Within GGA-PBE, Cr4GaAlC2 in P-6m2 (-0.5% biaxial strain in the (0001) plane) is found to have an out-of-plane strain normal to (0001) of 0.334 %. PdCo2Pt3Ni2 in P4mm, No. 99 was studied in EAM (force field) (remark: without LO-TO splitting), where its ω_max(Γ) equals 250 1/cm.